With DFT-r2SCAN, we obtain for SnGeSi4C4 [Cm] ((010) biaxial strain, ε∥ = -3.6%, ε⊥ = 0) (remark: doubtful) an energy relative to the unstrained structure of 49.55 meV per atom.
Calculations on YPd2Zn [R-3m] with DFT-r2SCAN yield a theoretical density of 8.185 g/cm^3, an average nearest-neighbor distance ⟨dNN⟩ of 2.688 Å, a lattice parameter a of 4.386 Å, a cell length c of 13.41 Å and a shortest Pd–X distance (X any atom) of 2.618 Å.
With SevenNet-l3i5 (machine-learned potential), we obtain for Ca2ZrBiO6 [P21/c] a lowest zone-center optical phonon frequency (negative if imaginary) of -26.87 cm-1.
With SevenNet-0 (machine-learned potential), we obtain for Mo3CrAl2C2 [P3m1] (+4.5% shear strain between [1-100] and [11-20]) an energy relative to the unstrained structure of 4.872 meV per atom and a σ_shear of 2.695 GPa.
With DFT-PBEsol, we obtain for sulvanite-type Cu3NbTe4 [P-43m] a formation enthalpy of -0.01 eV atom⁻¹.
Calculations on Al3GaInSb5 [Cm] (under biaxial strain of -0.8% in the (001) plane) with GAM yield a cell volume per atom of 32.0 Å³/atom.
With SevenNet-l3i5 (machine-learned potential), we obtain for K2PdF3I [Amm2] a cell volume per atom of 22.0 Å³/atom.
Calculations on AlGaZn6 [Amm2] with DFT-r2SCAN (remark: doubtful: it includes the strain energy of another functional's geometry) yield a formation enthalpy of 0.05 eV atom⁻¹.
With DFT-PBEsol, we obtain for Ga2AgMg6 [P-62m] (same cell size and shape as Mg6CuGa2) a K0 of 59 GPa.
Calculations on GaCo2Mn4Si [P-4m2] (under biaxial strain of +1.2% in the (001) plane) with PET-OMat-S (machine-learned potential) yield an energy relative to the unstrained structure of 2.876 meV per atom and an average in-plane normal stress (+ tensile, − compressive) of 3.211 GPa.
Calculations on CuPt4NiCo4 [Cm] (4.5 GPa) with HSE12s yield a computed bandgap energy of 0.00 eV.
Calculations on NiPtSr2O6 [R-3] with DFT-r2SCAN yield a cell volume per atom of 11.8 Å³/atom.
Calculations on β-MoB [Cmcm] (+0.8% uniaxial strain along [010]) with AM05 (remark: doubtful: the k-mesh, or the interpolation on it, may be too coarse) yield a D(E) averaged from about 0.2 eV below to about 0.2 eV above EF of 0.470 states/eV per atom and a ⟨vF⟩ of 5.635 10⁵ m/s.
Calculations on RbCsH2 [P4/mmm] (under biaxial strain of +1.2% in the (110) plane) with DFT-PBEsol yield a lowest zone-center optical phonon frequency (negative if imaginary) of 24.27 cm-1, a mean clamped-ion dielectric constant of 3.683 and a static refractive index n(0) averaged over directions of 1.919.
With PBEsol+D3, we obtain for BaMgLa2O5 [Immm] a hole eff. mass (directional harmonic avg.) of 1.937 m_e.
With DFT-HSE06, we obtain for InAl6P7 [R3m] (+2% uniaxial strain along [11-20]) a lattice parameter a of 3.910 Å, a cell length c of 66.89 Å, a theoretical density of 2.741 g/cm^3, an average nearest-neighbor distance ⟨dNN⟩ of 2.376 Å, a shortest Al nearest-neighbour distance of 2.353 Å and a maximum first-shell Al–neighbour separation r_max of 2.402 Å.